Simulation summary

Within PBEsol, β-Si3N4 (space group P63/m) (+3.6% biaxial strain in the (0001) plane) is found to have an E_strained − E_unstrained of 44.53 meV per atom and a mean in-plane stress σ_∥ (positive = tensile) of 18.22 GPa.
Within PW91, a sheet of GaS (+1.6% uniaxial strain along a shortest lattice vector, other dimensions held) is found to have an E_strained − E_unstrained of 1.570 meV per atom and a uniaxial membrane stress (negative in compression) of 1.187 N/m.
Within CHGNet 0.3.0 (machine-learned potential), SnCSi2O8 (space group C2) (+3% (010) biaxial strain) is found to have an E_strained − E_unstrained of 4.114 meV per atom and a mean in-plane stress σ_∥ (positive = tensile) of 1.677 GPa.
Within WC, alpha-GeTe (space group R3m) (+3% (0001) biaxial strain) is found to have an E_strained − E_unstrained of 14.30 meV per atom and a mean in-plane stress σ_∥ (positive = tensile) of 2.648 GPa.